## tetragonal Cu2BeHfTe4 (P-42m, #111)
r²SCAN results
magnetic moment: 0.00 μB/atom